Simulation summary

Formula & Symmetry & Case & Theory & Remark & Result \\
\hline
KGeO6I & P312 & - & WC & doubtful & hole mass (harmonic mean over directions) 6.258 m_e \\
antiperovskite Ca₃SnO & Pm-3m & +2.25% biaxial strain in the (110) plane & optPBE-vdW & - & lowest optical phonon at the zone centre (negative if imaginary) 95.39 cm⁻¹ \\
VAu3 & P4/nmm & - & hybrid DFT (HSE06) & - & energy of formation 0.0 eV per atom \\
Mg₂Zn₃S₃Te₂ & R3m & +1% uniaxial strain along [1-100] & PET-OMat-S (machine-learned potential) & - & lowest optical phonon at the zone centre (negative if imaginary) 24.34 cm⁻¹ \\
LaAgTe & P4/nmm & - & PET-MAD-S 1.6 (machine-learned potential) & - & volume 30 Å³ per atom \\
CoIr₇ & Fm-3m & - & DFT (r2SCAN) & - & net moment 0.4 μB per atom \\
MoCu₂ & I4/mmm & - & TPSS & - & density of states within about 0.2 eV of the Fermi level 0.625 states/eV per atom; mean Fermi velocity 5.309 10⁵ m/s \\
Zr₂VMo & Fm-3m & - & DFT (PBEsol) & not the ground state & net moment 0.7 μB per atom \\
Rh₅Ag & P4/mmm & at 4 GPa & hybrid DFT (HSE06) & - & lowest optical phonon at the zone centre (negative if imaginary) 83.87 cm⁻¹ \\
TiSn3S3Se5 & P3m1 & +0.8% uniaxial strain along [1-100] & r2SCAN+D3(BJ) & doubtful & volume 24 Å³ per atom \\
YZnGa₃ & I4mm & - & vdW-DF3-opt1 & - & density of states within about 0.2 eV of the Fermi level 0.211 states/eV per atom \\
Tl3VSe4 & I-43m & - & PBEsol+DMFT & - & largest lasting moment of a d shell in the paramagnet 0.048 μB; largest instantaneous moment of a d shell 1.769 μB \\
VRh2Ni & P4/mmm & - & DFT (r2SCAN) & - & lowest optical phonon at the zone centre (negative if imaginary) 133.8 cm⁻¹ \\
Al₂B & P-3m1 & - & hybrid DFT (HSE06) & - & energy of formation 0.0 eV per atom \\
AgNaSn₂Cl₆ & R3 & - & DFT (PBEsol) & - & volume 27 Å³ per atom \\
Mg2HgZnTe4 & Pmm2 & - & r2SCAN+D3(BJ) & without LO-TO splitting & top optical phonon 269 cm⁻¹ \\
tiemannite (mercury selenide) & - & -1.5% uniaxial strain along [111] & DFT-LDA & - & energy relative to the unstrained cell 1.169 meV/atom; uniaxial stress, positive in tension -0.893 GPa \\
CPb3 & P3m1 & - & hybrid DFT (HSE06) & - & density of states within about 0.4 eV of the Fermi level 0.329 states/eV per atom \\
LaPdGaSi & R3m & - & MS2 & - & density of states within about 0.2 eV of the Fermi level 0.430 states/eV per atom; mean Fermi velocity 5.417 10⁵ m/s \\
ZrSi3CGe3 & R3m & - & hybrid DFT (HSE06) & - & energy of formation 0.0 eV per atom \\
KNaIn2IBr3 & Pm & - & hybrid DFT (HSE06) & - & density 3.720 g/cm³; mean distance to the nearest neighbour 3.227 Å; lattice constant a 8.120 Å; lattice constant b 4.644 Å; lattice constant c 8.270 Å; β of the conventional cell 109.6 ° \\
NiCd2Zn3O6 & R3 & - & PET-OMat-S (machine-learned potential) & without LO-TO splitting & top optical phonon 528 cm⁻¹ \\
Sc₃CuIn₂ & P4/mmm & - & hybrid DFT (HSE06) & - & volume 21 Å³ per atom \\
GeSi7 & Cm & -0.8% biaxial strain in the (001) plane & evGW0@r2SCAN & - & calculated smallest direct gap 1.536 eV \\